Calculated properties

NaCo2B2 [I4/mmm]; r2SCAN; bulk modulus: 69 GPa